| formula | system | method | remark | initial-state O 1s binding energy relative to the average for oxygen in the defect-free film [eV] | initial-state O 1s core-level shift (CLS) from the same atom's binding energy in the pristine structure [eV] |
|---|---|---|---|---|---|
| amorphous-phase InGaZnO4 | O atom (bonded to 1 In, 1 Ga and 2 Zn; 3.68 Å from the defect) at interstitial H (charge +1; as a hydroxyl; nearest metals Zn at 2.2 Å, Zn at 2.4 Å, Zn at 2.7 Å, In at 2.7 Å and In at 2.9 Å) | r2SCAN | not checked against measurements; a learned potential made the glass; without the cell's charged background, about 0.2 eV higher per unit of positive charge; with the core hole its sign may differ | 0.12 | 0.37 |